First-principles data

BaRe2C2 [I4/mmm] was studied in DFT (r2SCAN), where its magnetic moment equals 0.00 μ_B/atom. Sc6Pd7Al16 [Fm-3m] was studied in DFT (r2SCAN), where its B_0 equals 123 GPa. indium monoselenide [Pnnm] was studied in r²SCAN+rVV10, where its density ρ equals 6.12 g/cm3, its decomposition energy ΔE_d (compound minus competing phases) equals 16 meV per atom and its energy of cohesion equals 3.31 eV/atom. As measured, InSe (phase not stated) has a density of 5.55 g/cm³. Within DFT (r2SCAN), Co2CuAl [I4/mmm] (remark: the magnetic order is undecided) is found to have a largest atom-resolved magnetic moment of 1.52 μ_B, a magnetisation μ_0M of 0.71 T and an absolute value of the spin polarization at E_F of 20 %. Within DFT (r2SCAN), In2WO6 [P212121] is found to have a magnetic moment of 0.00 μ_B/atom. The (110) surface of Zr3In [Pm-3n] was studied in DFT (r2SCAN), where its E_surf equals 1.83 J/m2. Within r²SCAN+rVV10, BiZn6IO8F8 [P2/m] is found to have a B_0 of 134 GPa. Within r²SCAN+rVV10, HfSnO4 [P2/c] is found to have a formation energy per atom of -2.88 eV/atom. Within r²SCAN+rVV10, Rb4KAu2Br3 [P4/mmm] is found to have a G of 12 GPa and a modulus of elasticity of 29 GPa. The (221) surface of KBa3Cu8S8 [C2/m] was studied in the study of adsorption in HSE06+D4 (starting from r²SCAN's structures), where its H adsorption energy (HSE06+D4) equals -0.05 eV, its E_ads of CH3 (HSE06+D4) equals 0.74 eV and its hydrogen adsorption energy minus CH3 adsorption energy from HSE06 with the D4 dispersion correction equals -0.80 eV. a (011)-oriented Ni2Pt9CuZn3Al surface [Pmmm] was studied in DFT (r2SCAN), where its E_surf equals 1.60 J/m2. Within r²SCAN+rVV10, tantalum tetratelluride [P4/mcc] is found to have a magnetic moment of 0.00 μ_B/atom. In2V3Cl8 [P63/mmc] was studied in r²SCAN+rVV10, where its B_0 equals 26 GPa. MnHf3Se7 [P-3] was studied in r²SCAN+rVV10, where its cell volume per atom equals 24.1 A^3/atom. OsAsS [P21] was studied in DFT (r2SCAN), where its magnetic moment equals 0.00 μ_B/atom. Within DFT (r2SCAN), WO3 [P-3] is found to have a density ρ of 6.73 g/cm3, a decomposition energy ΔE_d (compound minus competing phases) of 5 meV per atom and an energy of cohesion of 6.43 eV/atom. As measured, WO3 (P21/c) has a density of 7.16 g/cm³ (crystalline, approximate) and a cohesive energy of 2439.8 kJ/mol (atomisation enthalpy at 298 K).